When Ba3Al6Si2O16 (P1) is calculated with r2SCAN meta-GGA, the volume is 15.0 Å³ per atom.
We ran r2SCAN meta-GGA on LuBiO3 (lutetium bismuth oxide) (R3c) and found that its volume is 15.2 Å³ per atom.
When InSiPS (Cmc21) is calculated with r2SCAN+rVV10, the volume is 22.8 Å³ per atom.
When Sc9Mo11Ge4Si12 (Pm) is calculated with r2SCAN meta-GGA, the volume is 16.0 Å³ per atom.
We ran r2SCANh on ordered Ba0.5Sr0.5ZrSe0.5S2.5 (P21/m) and found that its volume is 24.5 Å³ per atom.
When CuZn3InS5 (P1) is calculated with r2SCAN meta-GGA, the volume is 20.2 Å³ per atom.
We ran r2SCAN meta-GGA on GaGeSiP (R3m) and found that its volume is 20.8 Å³ per atom.
We ran r2SCAN meta-GGA on TiTa3Re2C (titanium tantalum rhenium carbide) (Fd-3m) and found that its volume is 14.9 Å³ per atom.
We ran r2SCAN meta-GGA on AgHg2AlTe4 (I-4) and found that its volume is 33.0 Å³ per atom.
When Sr2NbVO6 (strontium niobium vanadium oxide) (I4/m) is calculated with r2SCAN+U, the volume is 12.4 Å³ per atom.
We ran HSEsol on BaYTa2N5 (barium yttrium tantalum nitride) (P4/mmm) and found that its volume is 13.6 Å³ per atom.
When Mo2IrB3 (molybdenum iridium boride) (Cmcm) is calculated with r2SCAN+rVV10, the volume is 10.2 Å³ per atom.